Computed values

Yb2O2Te (P-3m1), under 3 GPa pressure | r²SCAN-L | average electron effective mass 0.38 m₀
ordered Mg0.25Hg0.25Zn0.25Cd0.25S (Cm) | HSE06 | E_form -0.9 eV atom⁻¹
CsIF2 (P63/mmc) | HSE06 | calculated direct gap E_g,dir 3.914 eV | C11 15.57 GPa | C12 8.06 GPa | C13 9.46 GPa | C33 16.13 GPa | C44 -0.29 GPa
Ca2OF2 (P-3m1) | TASK (remark: doubtful) | harmonic mean of the directional hole effective masses 3.065 m₀
Li5Ge (R32) | MACE-MPA-0 (machine-learned potential) | cell volume per atom 16 Å³/atom
CrLi2I4 (C2/m) | HSE06 | calculated electronic band gap 2.4 eV
NiCo6Ru (P4/mmm) | HSE12s (remark: doubtful: the cell isn't fully relaxed) | net spin moment 2.0 Bohr magnetons per atom
Ni3In (P63/mmc), spins ferromagnetic | r2SCAN | net spin moment 0.2 Bohr magnetons per atom
R-phase TiNi (P-3), (0001) biaxial strain, ε_∥ = +2%, ε_⊥ = 0 | r2SCAN | mean NN distance 2.490 angstrom | min. Ni–1NN distance 2.402 angstrom | longest center-to-vertex distance in the Ni coordination polyhedron 3.084 angstrom
TiCo (Pm-3m), -1.2% uniaxial strain along [111] | WC (remark: doubtful) | net spin moment 0.4 Bohr magnetons per atom
Sc4Ag2ZnAl (R-3m) | HSE03 | calculated electronic band gap 0.0 eV
K2HgSiTe4 (I-42m) | r2SCAN | average electron effective mass 0.34 m₀
Ga2AlTi6N3 (C2/c) | HSE06 (remark: doubtful: it includes the strain energy of another functional's geometry) | energy measured from that of the C2/m ordering with an unlike-pair fraction of 67% 0.002 meV atom⁻¹
C9H5N (P-1), at 1 GPa | rVV10 | calculated electronic band gap 2.7 eV
ScNa2SbS4 (P2/m) | PBEsol | calculated direct gap E_g,dir 1.457 eV
Ni2CuIn2 (P3m1) | MACE-MPA-0 (machine-learned potential) | K_0 99 GPa